Simulation summary

Ca3Al2Ge2 (space group Immm) by DFT (r2SCAN) → aluminum electric field gradient (Vzz) -1.38 ×10²¹ V/m², EFG asymmetry (Al) 0.58, size of the Al NMR quadrupolar coupling CQ 4.88 MHz, highest zero-field quadrupole resonance frequency of the Al nuclei 1.38 MHz, germanium electric field gradient (Vzz) 1.15 ×10²¹ V/m², EFG asymmetry (Ge) 0.22
Na2MgHf2S6 (space group C2/m) by r2SCAN + spin-orbit coupling → VB spin splitting 0.00 meV, valence-band spin-splitting coefficient α 0.00 eV Å, spin-orbit-induced spin splitting in the conduction band 0.00 meV, linear spin-splitting coefficient of the conduction band 0.00 eV Å